Formula & Space group & System & Theory & Remark & Result \\
\hline
WC & P-6m2, No. 187 & Zn_W defect & r²SCAN & - & net Bader charge of zinc 0.78 e; local magnetic moment on Zn 0 μB; relaxation volume 0.5 Å³; closest Zn-C contact 2.30 Å; closest Zn-W contact 2.79 Å \\
zinc-blende ZnS & F-43m & Na on Zn's site next to a vacancy of S, charge -1, atom: Zn with 3 S at 2.36 to 2.45 Å, 2 Zn at 3.00 Å and 1 Na at 3.15 Å, 1.9 Å from the defect & r²SCAN & - & ground-state Bader charge of Zn 0.60 e; change in Zn Bader charge relative to the perfect crystal -0.34 e \\
cubic ZnSe & - & Sn_Zn defect, charge 0, atom: Zn with 4 Se at 2.44 to 2.46 Å, 4.1 Å from the defect & r²SCAN & - & ground-state Bader charge of Zn 0.80 e; change in Zn Bader charge relative to the perfect crystal 0.00 e \\
hydroxylated wurtzite ZnO(0001), with 5.6 bridging OH per nm² & - & surface Zn atom (bonded to 3 O, and to Cl of the adsorbate; 1.3 Å below the adsorbate-free surface's top heavy atom; one of 2 alike) beside reacted TaCl5 (split into Cl4Ta (on O and Zn) and Cl (on Zn)), coverage 0.92 per nm² & r2SCAN on r2SCAN+rVV10 geometries & the slab has an unscreened polarization field; other products may be lower & ground-state Bader charge of Zn 1.25 e; Bader charge on Zn in the core-hole state, including the charge of the hole 1.83 e \\